Calculated properties

According to r2SCAN+rVV10//rev-vdW-DF2, CH3I adsorbed on N/Ti-terminated TiN(100) (remark: the same calculation in rev-vdW-DF2 missed its lab check) has an adsorption energy E$_{ads}$ (negative = bound) of -0.63 eV and a ΔE$_{f}$ (vs. CH$_{4}$(g), HI(g), H$_{2}$(g)) of 0.11 eV.
At the PBE0-D3(BJ)/SMD//B3LYP-D4 level, H$_{3}$PO$_{4}$-assisted hydrolysis of the Si–O bond in the SiO$_{2}$ cluster model Si(OSiH$_{3}$)F$_{2}$-OSiH$_{3}$ in aqueous solution (with 3 extra explicit water molecules and 1 M etchant, via an associative route) (remark: this method missed its lab check; in ωB97M-V/SMD it lies below a neighboring minimum, so is no barrier from that side) shows a Gibbs energy ΔG of transition state 2 (transfer of hydrogen) relative to the infinitely separated reactants at 25 °C of 41.9 kJ mol⁻¹, a Gibbs free energy change at 25 °C from the isolated reactants to the third transition state (transfer of hydrogen) of 42.8 kJ mol⁻¹ and a Gibbs free energy of the fourth transition state (Si-O bond cleavage) relative to the separated reactants at 25 °C of 55.8 kJ mol⁻¹.
According to r2SCAN ΔSCF on r2SCAN+rVV10 geometries, an F atom (bonded to Al of the surface; F-surface Al 1.67 Å; one of 2 alike) of reacted NF3 (split into N (on N) and 3 × F (on Al)) on pristine AlN (10-10) facet (adsorption density 1.08 nm⁻²) (remark: not checked against measurements; other products may be lower) has a F 1s XPS chemical shift referenced to the F atom bonded to N in the free NF$_{3}$ molecule of -5.82 eV, a F 1s initial-state shift vs. N-bound F in NF$_{3}$(g) of -4.70 eV and a F 1s core-level shift minus its initial-state part, relative to F bonded to N in gas-phase NF$_{3}$ of -1.12 eV.
According to RPBE on rescaled r2SCAN geometries, a free-standing 1.78 nm thick (10-10) film of TaN (P-6m2) (14 atomic layers, unlike faces with the top one Ta-terminated, 300 K, current along [0001]) (remark: not checked against measurements) has a width-normalized ballistic conductance of 7.05 G₀/nm, an area-normalized ballistic conductance of 0.304 ×10¹⁵ S/m², a ballistic conductance per unit area relative to bulk of 10.9 and a conductivity relative to bulk at the same constant relaxation time of 10.1.
According to r2SCAN + Landauer transport, S at the Σ3 (111)[1-10] symmetric tilt grain boundary in bcc Mo (interstitial, 2.91 solute atoms per nm²) (remark: this method missed its lab check on pure metals' clean boundaries; may not be converged) has a solute-induced increase in specific grain boundary resistance of 0.194 fΩ m², a RA of 0.980 fΩ m², a mean electron reflectance of 54.2 % and a Landauer–Büttiker conductance per unit area of 0.5533 ×10¹⁵ S/m².
At the r²SCAN level, W-site Ir in amorphous W$_{2}$N (mean of the per-site values) (remark: not checked against measurements; a learned potential made the glass; some hops end in hardly any well; sites were chosen for an easy hop of the host's atom) shows a vacancy exchange barrier with a neighboring W vacancy of 1.64 eV.
At the r2SCAN+rVV10 level, Hf$_{0.5}$Zr$_{0.5}$O$_{2}$ with the monoclinic P21/c structure, Pb acceptors on 6.25% of the cation sublattice, O-site vacancies (3.12%) providing charge compensation (0 GPa, Hf$_{15}$Zr$_{15}$Pb$_{2}$O$_{62}$ quasirandom supercell, single configuration) shows a density (ρ) of 8.146 g/cm^3 and an effective polar vibrational mode frequency of 331 cm^-1.
At the rev-vdW-DF2 level, Ru(CH$_{3}$C(CH$_{2}$)C(CH$_{2}$)CH$_{2}$)(ads) on RuAl(100) with outermost Al layer shows a d(Ru_ads–Al_surf), shortest of 2.39 angstrom, a shortest adsorbate-surface Ru-Ru bond length of 2.96 angstrom, a d(C_ads–Al_surf), shortest of 2.12 angstrom, a d$_{max}$(C-C) within the adsorbate of 1.53 angstrom and a maximum Ru-C bond length within the adsorbate of 2.27 angstrom.
According to HISS, interstitial fluorine in amorphous indium gallium zinc oxide (In:Ga:Zn = 1:3:6) (site occupied as fluoride at defect charge -1, F lying 1.95 Å from one Ga and 2.21 and 2.33 Å from two Zn cations, electron chemical potential at the CBM, ½F$_{2}$ reference state) (remark: a learned potential made the glass; not checked against measurements; one site in one model) has a formation energy of the defect in the -1 charge state of -4.14 eV.
According to RPA+rSE@PBEsol//r2SCAN+rVV10, adsorbed H$_{2}$O on clean MgO(100) (non-dissociative adsorption, θ = 0.71 nm⁻²) has an adsorption energy (negative if bound) of -0.59 eV.
According to PBEsol on r2SCAN geometries, W diffusion by exchange with a vacancy in TiRu (Pm-3m, no. 221) (Ti-site substitutional–vacancy pair, vacancy also on the Ti site) (remark: not checked against measurements; activation energies built on it missed their lab check) has a migration energy for three-dimensional diffusion of 3.76 eV and a highest transition-state energy among the impurity hops, referenced to the ground-state impurity–vacancy complex of 3.76 eV.
According to transition-state theory on RPBE with PBEsol's prefactor, a single Rh adatom on Rh(111) with Ge in a quarter of its top layer (remark: not checked against measurements; the added element's arrangement is assumed; the prefactor is assumed, and may be tenfold off) has a rate per path of the adatom exchange mechanism with a surface-layer atom at 25 °C of 8.2e-05 s⁻¹, a rate per path of the adatom exchange mechanism with a surface-layer atom at 100 °C of 0.18 s⁻¹, a rate per path of the adatom exchange mechanism with a surface-layer atom at 250 °C of 1100 s⁻¹ and a rate per path of the adatom exchange mechanism with a surface-layer atom at 400 °C of 140000 s⁻¹.
At the DD-r2SCAN level, interstitial H next to interstitial O in InGaZnO4 (P2/m) (with its cations ordered, net spin 0 μB at charge +1 and 1 μB at charge 0, in a metastable form at charge +1) (remark: a lower electronic state was found; one charge is never the lowest (negative U); from an extrapolated curve; such values missed their lab check) shows an E(q = 0, R$_{eq}$ of q = +1) − E(q = 0, R$_{eq}$ of q = 0) of 4.37 eV.
At the a collision-limit estimate on ωB97M(2)//PBE0-D3(BJ) level, the gas-phase reaction SbH2(OiPr) → SbH2 + OiPr (remark: not checked against measurements) shows a log₁₀ of the upper-bound high-pressure-limit rate coefficient in s⁻¹ at 200 °C of -12.5, a log₁₀ of the upper-bound high-pressure-limit rate coefficient in s⁻¹ at 300 °C of -7.1 and a log₁₀ of the upper-bound high-pressure-limit rate coefficient in s⁻¹ at 400 °C of -3.3.
According to ωB97M(2)//PBE0-D3(BJ), the gas-phase reaction SiMe3(NMe2) + NH3 → SiMe2(NH2)(NMe2) + CH4 has a ΔH_298K for the reaction of -66.6 kJ mol⁻¹.
At the rev-vdW-DF2 level, the reaction SiCl3CH3* → CH3* + SiCl3* on Ir(111) (remark: not checked against measurements) shows an energy change of the surface reaction, each species adsorbed on its own of -1.08 eV.